[DFT-PBE] Ga3PAs2 (P3m1), on the lattice of Al3PAs2: me* = 0.04 m_e
[DFT-PBEsol] Sr2TiSnO6 (Fm-3m), +2% biaxial strain in the (001) plane: me* = 2.40 m_e
[DFT-r2SCAN] ordered Ba0.5Sr0.5ZrO3 (P4/mmm): me* = 0.51 m_e
[DFT-PBE] Sc2SrSnO6 (R3): me* = 0.54 m_e
[PW91] cubic RbZnF3, +0.5% biaxial strain in the (111) plane: me* = 0.42 m_e
[GLLB-SC] Fe2GeS2Se (Pc), -0.8% uniaxial strain along [001]: me* = 1.05 m_e
[DFT-r2SCAN] GeSi2O6 (C222): me* = 0.54 m_e
[AM05] TlPbI2Br (P4/mmm): me* = 0.15 m_e
[SCAN] HfGeSiO6 (P2): me* = 0.61 m_e
[DFT-r2SCAN] SiGe (P21/m): me* = 0.26 m_e
[DFT-PBE] ordered Sn0.5Si0.5O2 (P21): me* = 0.59 m_e
[revPBE+D3(BJ)] KBiO2 (R-3m), on the lattice of RbBiO2: me* = 0.35 m_e
[DFT-PBE] ZnIn2Se4 (I-4): me* = 0.12 m_e
[DFT-PBE] Sc3Ga2AlN6 (P3m1): me* = 0.27 m_e
[DFT-r2SCAN] NaBiTi2O6 (I-42m) (remark: doubtful): me* = 0.96 m_e
[DFT-PBEsol] ordered In0.25Ga0.75P0.5As0.5 (Pmm2), +1% biaxial strain in the (001) plane, other dimensions held: me* = 0.04 m_e
[PBEsol+D3] ordered Ga0.4Al0.6P0.6As0.4 (R3m): me* = 0.35 m_e
[DFT-PBEsol] ordered In0.25Ga0.25Al0.5As0.25P0.5Sb0.25 (Pm), +2.25% shear strain between [001] and [010] (remark: doubtful: the gap is so narrow that the bands may be inverted): me* = 0.13 m_e
[DFT-PBE] LuScAl2O6 (R3) (remark: doubtful): me* = 3.97 m_e
[AM05] cinnabar-type HgTe: me* = 0.51 m_e; vs measured: HgTe (zincblende, F-43m): electron mass 0.028 m_e
[DFT-PBE] ordered Sc0.5In0.5N (P4/mmm): me* = 0.09 m_e
[GLLB-SC] YScInN3 (I4mm), -1% biaxial strain in the (100) plane (remark: doubtful): me* = 0.40 m_e
[LDA+U] Pb2TiSnO6 (Pmm2): me* = 0.53 m_e
[DFT (LDA)] Ge2Bi2Te5 (Cm), +2% biaxial strain in the (010) plane, other dimensions held (remark: doubtful: the gap is so narrow that the bands may be inverted): me* = 0.19 m_e